{"compound": "B3 (zinc blende) GaN with 2.08% of the anion sites substituted by As", "system": "no external stress, supercell composition Ga48N47As", "method": "DFT-r2SCAN", "remark": "not checked against measurements", "energy relative to the wurtzite phase [meV per formula unit]": 10.9}
{"compound": "polar orthorhombic (space group No. 29) ZrO2 co-substituted with Y (12.5% of cation sites) and Si (6.25% of cation sites) plus compensating O-site vacancies (3.12% of O sites)", "system": "fully relaxed, single Zr26Y4Si2O62 SQS", "method": "DFT-r2SCAN", "remark": "not checked against measurements", "mean optical permittivity": 4.73}
{"compound": "bare tetragonal SrTiO3(001), TiO2-ended", "system": "ordered monolayer of the amine C6H7N (R-NH2 → RNH2*, R = phenyl), grafting density 4.95 molecules/nm², 3 per simulation cell", "method": "r²SCAN+rVV10 on rev-vdW-DF2 geometries", "remark": "not checked against measurements; not every molecule is bonded to the surface", "reaction energy per molecule (from the uncoated surface and the gas, negative if favourable) [eV]": -1.27}
{"compound": "hexagonal CW", "space_group": "P-6m2, #187", "system": "vacancy-mediated migration of Ge, replacing carbon, with a carbon-site vacancy as its partner", "method": "DFT-r2SCAN", "remark": "not checked against measurements", "solute-vacancy binding energy (positive if they attract) [eV]": 0.23}
{"compound": "4H-CSi", "system": "(B_C + Ge_Si) complex, minimum-energy configuration at every charge state", "method": "DD-r²SCAN", "remark": "the spin is unsure; not checked against measurements", "transition level above valence band (+1/0) [eV]": 0.33, "pressure coefficient of the transition level's height above the valence band (+1/0) [meV/GPa]": 1, "pressure coefficient of the transition level's depth below the conduction band (+1/0) [meV/GPa]": 2}
{"compound": "hydroxylated wurtzite ZnO(10-10) bearing terminal OH, bridging OH and H2O at 3.0, 3.0 and 3.0 per nm² respectively", "system": "surface Zn atom (bonded to 4 O, and to O of the adsorbate; 1.4 Å below the adsorbate-free surface's top heavy atom) beside reacted HCOOH (split into CHO2 (on Zn) and H (on O)), coverage 0.75 × 10¹⁴ cm⁻²", "method": "PBEsol ΔSCF on r²SCAN+rVV10 geometries", "remark": "its calibration, in a metal, may not carry over; other products may be lower", "core-level Zn 2p3/2 binding energy (from the vacuum level of the adsorbate-free surface, calibrated to one measured line) [eV]": 1025.98}
{"compound": "K atom inserted into amorphous Ta3N5", "system": "defect charge +1, E_F at mid-gap, mean over cells (lowest-energy site in each)", "method": "DFT-r2SCAN", "remark": "not checked against measurements; a learned potential made the glass; the glass settled further in some cells", "solution energy (against bulk K) [eV]": -2.14, "solution energy (against a free K atom) [eV]": -2.99}
{"compound": "substitutional B on the Si sublattice with added H, near the interface of HfO2/SiO2 on Si0.75Ge0.25(001) with the in-plane lattice constant of Si", "system": "7.3 Å deep in Si0.75Ge0.25, from interface 1 at its top (001) face bordering SiO2", "method": "TASK", "remark": "one site in one model; one charge is only metastable; the same calculation in HSE06 missed its lab check", "transition level above valence band of Si0.75Ge0.25 (0/-1) [eV]": 1.11}
{"compound": "non-crystalline In-Zn oxide of metal composition In:Zn = 1:3", "system": "O atom (bonded to 4 Zn; 3.29 Å from the defect) at an O vacancy holding one H (charge +1; as H on metal; the missing O was bonded to 2 In and 2 Zn; nearest metals Zn at 1.9 Å, Zn at 2.2 Å, In at 2.4 Å, In at 2.4 Å and Zn at 3.1 Å)", "method": "DFT-r2SCAN", "remark": "such values missed their lab check; a learned potential made the glass", "quadrupole coupling C_Q of ¹⁷O [MHz]": -2.53, "field-gradient asymmetry η": 0.56}
{"compound": "orthorhombic antipolar Hf0.5Zr0.5O2 (space group No. 61, Pbca) containing aluminum on 12.5% of its cation sites and charge-balancing oxygen vacancies on 3.12% of its O sites", "system": "in-plane lattice fixed to the polar phase's (001) plane at +2% biaxial strain, most stable orientation of this phase, one Hf14Zr14Al4O62 special quasirandom structure", "method": "r²SCAN+rVV10", "volume per cation site [Å³]": 33.26, "mean in-plane stress (positive if tensile) [GPa]": 7.5}
{"compound": "gas-phase reaction [InMe2(OtBu)]2 → 2 InMe2(OtBu)", "method": "a collision-limit estimate on PBE0-D3(BJ)", "remark": "not checked against measurements", "log10 of an upper bound on the high-pressure rate constant in s⁻¹ (200 °C)": -2.7, "log10 of an upper bound on the high-pressure rate constant in s⁻¹ (300 °C)": 1.3, "log10 of an upper bound on the high-pressure rate constant in s⁻¹ (400 °C)": 4.1}
{"compound": "amorphous In-Ga-Zn oxide (In:Ga:Zn = 3:1:2)", "system": "O atom (neighbours Zn at 1.89 Å (which has 4 O), Zn at 1.91 Å (5 O), In at 2.10 Å (6 O); 3.59 Å from the defect) at an O vacancy with one H 3.3 Å away (charge -1; as H on metal; the missing O was bonded to 3 In and 1 Zn; the metals nearest to the vacant site are In at 1.7 Å, In at 2.1 Å, In at 2.5 Å, In at 2.7 Å and Zn at 3.7 Å)", "method": "HSE06 on r²SCAN geometries", "remark": "such values missed their lab check; a learned potential made the glass; it may ionize in a larger cell; metals trap two of the electrons, and in HSE06 such forms are almost never as stable as charge +1", "quadrupole coupling C_Q of ¹⁷O [MHz]": 3.72, "field-gradient asymmetry η": 0.55}
{"compound": "Pca2₁ ZrO2 with La on 6.25% and Nb on 6.25% of the cation sites", "system": "(001) thin film, in-plane biaxial strain +2%, one Zr28La2Nb2O64 quasirandom supercell, homogeneous ferroelectric switching along the Pbcm path in which O²⁻ penetrates the cation planes", "method": "DFT-r2SCAN", "remark": "not checked against measurements", "switching barrier [meV per formula unit]": 157.4, "energy of the reversed state relative to the start, with the dopants left in place [meV per formula unit]": 0.9, "spontaneous polarization (half the charge switched along c) [μC/cm²]": 76.8}
{"compound": "cubic CaF2", "system": "(Vac_F + Vac_F) complex, minimum-energy configuration at every charge state", "method": "DFT-r2SCAN", "remark": "the supercell may bias an open shell's anisotropy; not checked against measurements", "lowest principal value of the elastic dipole (positive if it expands the crystal) (charge +1, Fermi level at the valence band top) [eV]": 0.8, "middle principal value of the elastic dipole (positive if it expands the crystal) (charge +1, Fermi level at the valence band top) [eV]": 0.9, "highest principal value of the elastic dipole (positive if it expands the crystal) (charge +1, Fermi level at the valence band top) [eV]": 1.2}
{"compound": "ZrO2 in the polar orthorhombic Pca2_1 structure with Mg replacing 3.12% of the cations and O vacancies on 1.56% (compensating) and 3.12% (uncompensated) of the O sites", "system": "stress-free, single Zr31MgO61 special quasirandom structure, collective polarization reversal through the nonpolar tetragonal intermediate", "method": "DFT-r2SCAN", "remark": "the same calculation in r2SCAN+rVV10 missed its lab check; real films switch at far lower fields", "intrinsic coercive field from the path's steepest slope (forward) [MV/cm]": 6.6, "intrinsic coercive field from the path's steepest slope (backward) [MV/cm]": 6.9}
{"compound": "Si2H6 on the bare (110) surface of rutile TiO2", "system": "not dissociated, surface concentration 0.87E14 cm-2", "method": "r²SCAN+rVV10", "remark": "at best metastable, as a reacted form is lower in r2SCAN+rVV10", "vacuum level shift on adsorption [eV]": -0.58}
{"compound": "amorphous indium gallium zinc oxide with an atomic ratio of In:Ga:Zn = 1:3:6", "system": "O atom (bonded to 1 Ga and 3 Zn; 3.64 Å from the defect) at an O vacancy (charge 0; the missing O was bonded to 1 Ga and 3 Zn; nearest metals Ga at 1.6 Å, Zn at 1.6 Å, Zn at 2.1 Å, Zn at 2.4 Å and Ga at 3.4 Å)", "method": "LAK on r²SCAN geometries", "remark": "such values missed their lab check; a learned potential made the glass", "quadrupole coupling C_Q of ¹⁷O [MHz]": 2.21}
{"compound": "cubic O3Y2", "system": "Cl_O center, charge -1, spin 1, about C1 symmetry, nucleus: O with 4 Y at 2.23 to 2.28 Å, 6.76 Å from the atom with the most spin", "method": "DFT-HSE06", "isotropic ¹⁷O hyperfine coupling a [MHz]": -8.19, "axial ¹⁷O hyperfine coupling b (A∥ = a + 2b) [MHz]": -1.86, "quadrupole coupling eQVzz/h of ¹⁷O [MHz]": -0.80, "field-gradient asymmetry η": 0.79, "net spin on the atom (in its Voronoi cell) [electrons]": 0.068, "net s spin on the atom (in its PAW sphere) [electrons]": 0.002}
{"compound": "AlSb", "space_group": "F-43m", "system": "Te on Sb's site at the Sb core of the 90° Shockley partial, Burgers vector 1/6⟨112⟩, line along ⟨110⟩, glide plane (111), core structure: glide set, with the double-period reconstruction, one defect per 17.5 Å of line", "method": "HSE06 on r²SCAN geometries", "remark": "the same calculation in r2SCAN missed its lab check in Si; the core shifts or is rebuilt, so it depends on the defects' spacing; includes the potential of a charged line, which depends on the cell", "binding energy to the dislocation (positive if they attract, Fermi level 0.31 eV above the valence band) [eV]": -0.11, "binding energy to the dislocation (positive if they attract, Fermi level 1.01 eV above the valence band) [eV]": 1.19}
{"compound": "α-cristobalite SiO2(101) slab bearing 4.9 single silanols (≡Si-OH) per square nanometer of surface", "system": "band of the O-H stretch of OH bonded to Hf (one mode per cell) at the reacting site after the step Hf-O-H* + GaMe3 → Hf-O-GaMe2* + CH4 (earlier: HfCl4 binds at O-H and loses Cl as HCl, then H2O replaces the grafted group's Cl with OH, releasing HCl (three times)), 1.6 nm² surface cell", "method": "DFT-PBEsol", "remark": "the product may have lower forms", "mean length of the stretching bonds [Å]": 0.969}
{"compound": "zinc-blende ZnSe", "space_group": "F-43m", "system": "vacancy of Zn next to interstitial H, charge -1, atom: Se with 3 Zn at 2.39 to 2.40 Å, 2.3 Å from the defect", "method": "PBEsol ΔSCF on r²SCAN geometries", "remark": "such values missed their lab check, which had only other elements", "core-level Se 3d binding-energy shift (relative to the perfect crystal) [eV]": -0.91}
{"compound": "V_O with added H near the a-Al2O3/a-SiO2 interface", "system": "0.5 Å into the a-SiO2 from interface 1", "method": "DFT-HSE06", "remark": "one site in one model; the passivant doesn't stay bonded at the defect; includes a wider rearrangement of the stack; an unsure charge correction; its depth differs with its charge; this method missed its lab check", "transition level above valence band of amorphous Al2O3 (+3/+1) [eV]": 1.98}
{"compound": "Ru(0001), with a quarter layer of O in hcp hollows (2×2)", "system": "C atom (in C2H5; bonded to 3 H and C) of reacted ZnEt2 (split into C2H5Zn (on Ru) and C2H5 (on Ru)), coverage 0.57 per nm²", "method": "r²SCAN on r²SCAN+rVV10 geometries", "remark": "other products may be lower", "Bader charge of C (ground state) [e]": 0.00, "Bader charge of C (with the core hole, counting its charge) [e]": -1.10, "adsorbate's gain of Bader electrons with the core hole (which overstates the charge transfer)": 0.52}
{"compound": "amorphous In-Ga oxide (In:Ga = 1:1)", "system": "Ga atom (with a share of the trapped electrons; neighbours O at 1.88, 1.90 and 1.95 Å; nearest metal In at 2.70 Å; 4.09 Å from the defect) at interstitial H (charge -1; as a hydroxyl; nearest metals Ga at 2.3 Å, Ga at 2.5 Å, In at 2.6 Å, Ga at 2.6 Å and In at 2.9 Å)", "method": "LAK on r²SCAN geometries", "remark": "such values missed their lab check; a learned potential made the glass; metals trap two of the electrons, and in HSE06 such forms are almost never as stable as charge +1; includes a lasting rearrangement of the glass", "quadrupole coupling C_Q of ⁷¹Ga [MHz]": -16.1, "field-gradient asymmetry η": 0.65}
{"compound": "gas-phase reaction Hf(CH3O)3Cp + Si(OH)2(OSiH3)2 → Hf(OSi(OH)(OSiH3)2)(CH3O)2Cp + CH3OH", "system": "second reactant: a molecular model of a geminal silanol; surface modeled: silica", "method": "ωB97M-V//ωB97X-D3(BJ)", "remark": "not checked against measurements", "Gibbs energy of reaction at 100 °C and 1 bar [kJ/mol]": -19.8, "Gibbs energy of reaction at 200 °C and 1 bar [kJ/mol]": -15.1, "Gibbs energy of reaction at 300 °C and 1 bar [kJ/mol]": -10.3, "Gibbs energy of reaction at 400 °C and 1 bar [kJ/mol]": -5.5}
{"compound": "short-circuited Rh/PbZr0.5Ti0.5O3/Rh heterostructure (tetragonal P4mm film, all layers (001)-oriented)", "system": "16 cation planes thick, ending in (Zr,Ti)O2 below and PbO above, ordered alloy, fcc Rh strained to fit the film, single domain, polarized away from the top interface, planes counted from the interface that the polarization points away from", "method": "r²SCAN+rVV10", "remark": "not checked against measurements; the electrode is strained by up to 6.0%; an interface reacted", "out-of-plane polar cation-anion offset in cation plane 13 [Å]": 0.46, "out-of-plane polar cation-anion offset in cation plane 14 [Å]": 0.35, "out-of-plane polar cation-anion offset in cation plane 15 [Å]": 0.41, "out-of-plane polar cation-anion offset in cation plane 16 [Å]": 0.38}
{"compound": "the reaction SiH2Cl2* → SiH2Cl* + Cl* on Co/Si-terminated CoSi(100) precovered with 1.9 (Cp) per nm²", "system": "1.56 nm² cell", "method": "RPBE//rev-vdW-DF2", "remark": "the barrier may be too high, as the path starts above the reactants' lowest state", "activation barrier from the adsorbed reactant [eV]": 0.50, "reverse activation barrier from the separately adsorbed products [eV]": 0.52, "energy of the transition state relative to the gas-phase reactant [eV]": -0.26}
{"compound": "free-standing (011) slab of polar orthorhombic (Pca21) HfO2 with 8 cation layers", "system": "polar axis ∥ c, biaxial strain ε = -3%, 1 × (OH⁻ on the +P face, H⁺ on the −P face) added per 35 Å² surface cell", "method": "r²SCAN+rVV10", "remark": "not checked against measurements; the bare film is only metastable; it may have no barrier to the lower form; only metastable", "energy change from the bare film (per pair of charges put on the faces, taking up H2O, negative if favorable) [eV]": -4.661}
{"compound": "interstitial H near the β-Ga2O3(010)/a-SiO2 interface", "system": "1.6 Å into the amorphous SiO2 from interface 2, bonded to 1 O at charge +1, bonded to 1 Ga at charge -1, Fermi level at the VBM of β-Ga2O3, against H2 molecules", "method": "DFT-HSE06", "remark": "one site in one model; includes a wider rearrangement of the stack; its depth differs with its charge; not checked against measurements", "formation energy (charge -1) [eV]": 2.92}
{"compound": "SiO2/Si(110) stack", "system": "O atom (bonded to 2 Si at 1.60 to 1.65 Å with an angle of 159°; 2.9 Å from the defect's centre; 0.4 Å into the amorphous SiO2 from the interface) at interstitial H (charge -1; 1.1 Å into the amorphous SiO2 from the interface) in a stack", "method": "DFT-HSE06", "remark": "one small model of the interface", "intrinsic-atomic-orbital (IAO) charge of O (ground state) [e]": -0.92}
{"compound": "amorphous Ga-Zn oxide (Ga:Zn = 1:2)", "system": "O atom (bonded to 3 Ga; 3.73 Å from the defect) at interstitial H (charge +1; as a hydroxyl; nearest metals Ga at 2.5 Å, Zn at 2.5 Å, Zn at 2.8 Å, Ga at 3.0 Å and Zn at 3.3 Å)", "method": "DFT-r2SCAN", "remark": "such values missed their lab check; a learned potential made the glass; includes a lasting rearrangement of the glass", "quadrupole coupling C_Q of ¹⁷O [MHz]": 6.11, "field-gradient asymmetry η": 0.35}
{"compound": "Br-Ge(100) surface (2×1, 1 Br on each dimer atom)", "system": "etch step (*Ge)2(*GeBr)GeBr + H2O(g) → (*Ge)2(*GeBr)Ge(OH) + HBr(g) (H2O replacing Br), cell area 1.28 nm²", "method": "HSE06-D3(BJ)//r²SCAN+rVV10 with a ωB97M-V cluster correction", "remark": "r2SCAN+rVV10 missed its lab check on barriers", "activation barrier (from the adsorbed state) [eV]": 1.29, "transition-state energy (relative to the separated reactants) [eV]": 0.83, "reverse barrier (from the adsorbed products) [eV]": 0.32, "overall barrier (largest rise from any state to a later one, desorption included) [eV]": 1.29}